r2SCAN+rVV10 gives Fd-3m YIr2(110) on Pnma PtSi(101) a work of separation of 3.99 J/m², a shortest distance across of 2.31 Å and a contact potential of -0.627 eV.
r2SCAN+rVV10 predicts that KPrO2(0001) grown on InSb(110) has a work of separation of 0.440 J/m², a shortest distance across of 2.04 Å and an interface dipole of -3.15 eV.
r2SCAN+rVV10 predicts that PbSe(110) grown on Y2O3(110) has a work of separation of 0.749 J/m², a shortest distance across of 2.25 Å and an interface dipole of 1.26 eV.
r2SCAN+rVV10 gives SrF2(110) grown on ZnGa2O4(110) a work of separation of 0.910 J/m², a shortest distance across of 1.99 Å and an interface dipole of -1.65 eV.